When cubic NaSrZnBi (space group F-43m) (lattice fixed to that of NaSrHgBi) is calculated with vdW-DF2, the lowest optical phonon at the zone centre (negative if imaginary) is 57.84 cm⁻¹.

When K4Na2AsSb (space group P-6m2) is calculated with r²SCAN, the lowest optical phonon at the zone centre (negative if imaginary) is 47.21 cm⁻¹.

When orthorhombic CoAsS (space group Pmn21) is calculated with PET-OMat-S (machine-learned potential), the lowest optical phonon at the zone centre (negative if imaginary) is 144.7 cm⁻¹.

We ran GGA-PBEsol on trigonal Cs3NaMoWO8 (space group P3m1) and found that its lowest optical phonon at the zone centre (negative if imaginary) is 27.46 cm⁻¹, its mean electronic relative permittivity is 2.901, its long-wavelength refractive index (mean over directions) is 1.703 and its birefringence (extraordinary less ordinary index) is 0.040.

When tetragonal Mn3Pt2 (space group P4/mmm) ([100] axis strained uniaxially by +1%) is calculated with r²SCAN (remark: not the ground state; doubtful), the lowest optical phonon at the zone centre (negative if imaginary) is 51.73 cm⁻¹.

We ran r²SCAN+D3(BJ) on rhombohedral ZrTe2 (space group R-3m) ([11-20] axis strained uniaxially by -2.4%) and found that its lowest optical phonon at the zone centre (negative if imaginary) is 101.5 cm⁻¹.

When Y2Se3 (space group C2/m) is calculated with r²SCAN, the lowest optical phonon at the zone centre (negative if imaginary) is 77.16 cm⁻¹.

We ran PET-OMAD-S (machine-learned potential) on cubic Rb2PdH6 (space group Fm-3m) and found that its lowest optical phonon at the zone centre (negative if imaginary) is 74.42 cm⁻¹.